Computed values

Formula & Symmetry & Case & Method & Remark & Result \\
\hline
monoclinic TlCu3Se2 & C2/m & - & PBEsol & - & ΔE_f -0.2 eV atom⁻¹ \\
orthorhombic CuC2N3 & Pnma & - & r2SCAN & doubtful & ΔE_f 0.3 eV atom⁻¹ \\
trigonal LaGdGeN2O2 & P3m1 & - & HSE06 & - & calculated E_gap 2.6 eV \\
orthorhombic HfNb2Ga4 & Immm & - & SG4 & - & V/N 17 Å3/atom \\
rhombohedral NbVRu3Pb2 & R3m & - & AM05 & - & calculated E_gap 0.0 eV \\
rhombohedral CdIrF6 & R-3 & in the unit cell of HgIrF6 & HSE06 & - & magnetization M 0.1 Bohr magnetons per atom \\
orthorhombic InAl3AsSb3 & Pmm2 & - & SOGGA11 & - & K_0 56 GPa \\
orthorhombic Cs2Te3 & Cmc2_1 & -2% [100] uniaxial strain & r2SCAN & - & direction-averaged hole mass m_h (harmonic mean) 1.188 mₑ; E_strain 1.060 meV atom⁻¹; longitudinal stress in uniaxial tension (+) or compression (−) -0.345 GPa \\
monoclinic C8H20AsLiO4 & C2/c & - & HSE06+D3(BJ) & - & magnetization M 0.1 Bohr magnetons per atom \\
trigonal BaTiRuO6 & P-31m & - & PBEsol & - & calculated E_gap 0.0 eV \\
Sn9Si2C & P3m1 & -1.6% uniaxial strain along [1-100] & optB86b-vdW & - & electronic DOS in a window of about ±0.4 eV centered on the Fermi energy 0.224 states/eV per atom \\
trigonal Pd2AuTe6 & P-31c & - & r2SCAN & - & V/N 25 Å3/atom \\